DFT results

Calculations on Zr3AlN (space group Cmcm) with r2SCAN, for the best-conducting or the mean polarisation (remark: above a zero of ε1 at 2.05 eV that is too damped to count) yield an energy of the lowest plasmon for the best-conducting or the mean polarisation of 16.59 eV. Calculations on Mg2VP3N8 (space group R3, no. 146) with r²SCAN yield a density of 3.17 g/cm³, an energy above competing phases of 44 meV/atom and a cohesive energy of 4.91 eV/atom. With r2SCAN+rVV10, we obtain for NiCuAl2 (space group Fm-3m, no. 225) a bulk modulus of 162 GPa. Calculations on In3O2 (space group P-3m1, no. 164) with r²SCAN yield a density of 6.85 g/cm³, an energy above competing phases of 50 meV/atom, a cohesive energy of 3.76 eV/atom and a states at Fermi level of 0.15 per eV per atom. Calculations on K2MgSn (space group P63/mmc) with HSE06+D3 yield a calculated least direct gap of 0.34 eV, a density of 2.76 g/cm³ and an energy above competing phases of -12 meV/atom. Calculations on Ta9W (space group P4/m, no. 83) with r²SCAN yield a density of 16.91 g/cm³, an energy above competing phases of 9 meV/atom, a cohesive energy of 7.98 eV/atom and a states at Fermi level of 1.10 per eV per atom. Calculations on ScSbSe3 (space group R3m, no. 160) (temperature: 600, bands: hse06, carriers: electrons, doping: 19) with perturbation theory (r2SCAN) yield an electronic permittivity, as AMSET was given it of 12.2. Calculations on HfTa2Cu (space group P4/nmm, no. 129) with r²SCAN yield a density of 14.42 g/cm³, a cohesive energy of 6.58 eV/atom and a states at Fermi level of 0.966 per eV per atom.